Calculations on a two-dimensional structure of trigonal BAs (space group P3m1) (2-layer stack) with DFT (LDA) (remark: doubtful) yield an electron affinity of 4.34 eV.

With DFT-r2SCAN, we obtain for antifluorite K2O (110) (9.0 Å thick) an electron affinity of 1.07 eV.

With DFT (LDA), we obtain for a two-dimensional structure of alpha-SnO (2-layer stack) an electron affinity of 3.72 eV. Measurements on SnO (P4/nmm) find an electron affinity of 3.8 eV (printed film about 4 nm thick, UPS).

With DFT-PBEsol, we obtain for monoclinic Pb2P2S7 (001) (space group C2) (21.8 Å thick) an electron affinity of 3.85 eV.

With rSCAN, we obtain for trigonal Te (10-11) (space group P3121) (9.5 Å thick) an electron affinity of 4.55 eV. Experiment gives Te (P3121) an electron affinity of 4.6 eV.

Calculations on the (11-20) surface of PbCdTe2 (space group R-3m) (4.4 Å film) with DFT-PBE yield an electron affinity of 3.80 eV.

With rSCAN, we obtain for a sheet of WMo2S4TeSe (remark: doubtful) an electron affinity of 3.66 eV.

Calculations on orthorhombic MgSiN2 (100) (8.0 Å thick) with PBE0@PBE yield an electron affinity of 1.98 eV.

Calculations on hexagonal ordered Sn0.5Ge0.5 (10-10) (space group P63mc) (d_slab = 3.7 Å, hydrogen termination) with DFT-r2SCAN yield an electron affinity of 3.40 eV.

Calculations on a slab model of the (001) surface of ScLuO3 (~12 Å thick, indexed on the ordered crystal's axes, outermost O replaced by Se) with PW91 yield an electron affinity of 4.37 eV.

With DFT-r2SCAN, we obtain for orthorhombic Cs2Se (001) (space group Pnma) (10.7 Å thick) an electron affinity of 0.78 eV.

Calculations on orthorhombic CdSb (010) (space group Pbca) (12.2 Å thick) with DFT-r2SCAN yield an electron affinity of 3.88 eV.